Calculated properties

DFT (r2SCAN) gives the (110) facet of tin telluride (SnTe3) [P4/mmm] (slab thickness = 18.9 Å) a computed Eg of 0.00 eV. HSEsol gives scandium nickel aluminum germanide (Sc2NiAl4Ge2) [I4/mmm] a computed Eg of 0.00 eV. DFT (r2SCAN) predicts that the (110) facet of AgCu5 intermetallic [P4/mmm] (slab thickness = 3.7 Å) has a computed Eg of 0.00 eV. hybrid DFT (HSE06) predicts that the (100) facet of MgPt2Al intermetallic [I4/mmm] (slab thickness = 4.1 Å) has a computed Eg of 0.00 eV. TM gives the (11-20) surface of SrAu3 [R-3m] (11.7 Å film) a computed Eg of 0.00 eV. DFT (r2SCAN) gives the (100) facet of terbium iridium silicide (TbIr2Si2) [I4/mmm] (slab thickness = 8.1 Å) a computed Eg of 0.00 eV. DFT (r2SCAN) gives the (110) facet of Hf5Ru4In intermetallic [P4/mmm] (slab thickness = 4.5 Å) a computed Eg of 0.00 eV. DFT (r2SCAN) gives the (10-11) facet of barium calcium phosphide (BaCa2P2) [P-3m1] (slab thickness = 14.5 Å) a computed Eg of 1.77 eV. HISS predicts that ordered Cd0.8Hg0.2S0.8Se0.2(010) [Cm] (slab thickness = 6.2 Å) has a computed Eg of 2.78 eV. hybrid DFT (HSE06) predicts that Au2PdSn intermetallic [I-4m2] has a computed Eg of 0.00 eV. r2SCAN+rVV10 gives C4 Hf1 Si1 Ti2(11-20) [P3m1] (slab thickness = 6.7 Å) a computed Eg of 1.03 eV. Experiment gives Zn2SiO4 (willemite, R-3) a band gap of 5.4 eV. HSE12 predicts that Zn2SiO4 (zinc silicate) [I-42m] has a computed Eg of 5.08 eV. hybrid DFT (HSE06) gives the (100) surface of CaNbO3 [Pnma] (11.3 Å film) a computed Eg of 0.00 eV. OFR2 gives palladium tin silicide (Pd6Sn2Si) [P-62m] a computed Eg of 0.00 eV. hybrid DFT (HSE06) predicts that the (0001) facet of rhodium palladium arsenide (RhPd3As8) [R-3] (slab thickness = 6.9 Å) has a computed Eg of 0.00 eV. Experimentally, bulk ZnSe0.5Te0.5 (alloy, F-43m) has a band gap of 2.3 eV. N12-SX predicts that ordered ZnSe0.5Te0.5(110) [I-42d] (slab thickness = 18.6 Å) has a computed Eg of 2.49 eV. DFT-PBEsol predicts that the (100) facet of cesium aluminum hydride (CsAlH2) [Cmcm] (slab thickness = 8.9 Å) has a computed Eg of 0.16 eV. B3LYP predicts that Ca1 Cu3 Ge1 O12 Si3 [R-3] has a computed Eg of 4.07 eV. hybrid DFT (HSE06) predicts that Au1 Br4 I1 K2 [C2/m] has a computed Eg of 1.08 eV. hybrid DFT (HSE06) predicts that orthorhombic perovskite strontium molybdate(IV) [Imma] has a computed Eg of 0.00 eV. DFT (LDA) gives ordered Sc0.25In0.5Ga0.25N [Cm] a computed Eg of 1.06 eV. hybrid DFT (HSE06) gives ordered Ga0.5Al0.5As0.5Sb0.5 [Cm] a computed Eg of 0.00 eV. hybrid DFT (HSE06) gives beta-Sr2GeN2(110) (slab thickness = 9.7 Å) a computed Eg of 1.06 eV. r2SCAN+SOC predicts that La2 P1 Sb2 Sc2 [I4/mmm] has a computed Eg of 0.00 eV.